First-principles data

thermal ALD of RhAl on Al/Rh-terminated RhAl(110) from Rh(C2H4)2Cp, then Al(C2H5)3, doses: 10 Pa for 2 s then 100 Pa for 10 s, with 5 s purges
functional: a mean-field microkinetic model on r²SCAN+rVV10//rev-vdW-DF2 (worse than guessing on published processes)
remark: this model missed its lab check; the model has no sink for the precursor's carbon, so any that stays limits growth; no growth of RhAl, with solid C favoured; that may be false, as this functional puts deposition too far uphill
net growth per cycle (GPC) of Al at 300 °C: 0.00 atoms/nm²
net growth per cycle (GPC) of Rh at 300 °C: 0.00 atoms/nm²
net growth per cycle (GPC) of Al at 400 °C: 0.00 atoms/nm²
net growth per cycle (GPC) of Rh at 400 °C: 0.00 atoms/nm²